MgRhZnGa (space group F$\bar{4}$3m)
functional: DFT-HSE06
calculated band gap E$_g$: 0.00 eV

Al2NP (space group Pmn21), +3% biaxial strain in the (001) plane
functional: GW (G0W0 from r2SCAN)
calculated band gap E$_g$: 1.42 eV

YAlSi$_2$ (space group P$\bar{3}$m1)
functional: HISS
calculated band gap E$_g$: 0.00 eV

InGa$_4$P$_4$Sb (space group Cm)
functional: evGW0@r2SCAN
calculated band gap E$_g$: 1.64 eV

Hf$_2$SnSTe$_4$Se (space group P1)
functional: HSE06+D3(BJ)
calculated band gap E$_g$: 0.00 eV

Hf$_4$PdAg (space group Cmmm)
functional: HISS+SOC
calculated band gap E$_g$: 0.00 eV

CdZn$_5$S$_3$Se$_3$ (space group P3m1)
functional: r2SCANh
calculated band gap E$_g$: 2.36 eV

InPO$_2$S$_2$ (space group P1)
functional: EV93
calculated band gap E$_g$: 2.86 eV

ordered Mg$_{0.625}$Hg$_{0.375}$S (space group P3m1)
functional: DFT-HSE06
calculated band gap E$_g$: 1.66 eV

LaTi$_2$SnC (space group P4/mmm)
functional: DFT-HSE06
calculated band gap E$_g$: 0.00 eV

Si2GeSn (space group Cm), -0.5% uniaxial strain along [010]
functional: DFT-PBEsol
calculated band gap E$_g$: 0.00 eV

RbHS (space group Cmcm)
functional: r2SCAN-L
calculated band gap E$_g$: 3.39 eV

In$_4$Ga$_2$Sb$_3$As$_3$ (space group P3m1)
functional: DFT-HSE06
calculated band gap E$_g$: 0.00 eV

In3AlPAs3 (space group Pmm2), at 2 GPa
functional: rMGGAC
remark: doubtful: the run may have ended in a false, metastable or unconverged electronic or spin state
calculated band gap E$_g$: 1.83 eV

Ga$_3$AlAsSbP$_2$ (space group Pmm2)
functional: AM05
calculated band gap E$_g$: 0.54 eV

CdZn$_2$In$_2$O$_6$ (space group R3m), (11$\bar{2}$0) biaxial strain, ε = +1.5%
functional: DSH
calculated band gap E$_g$: 2.85 eV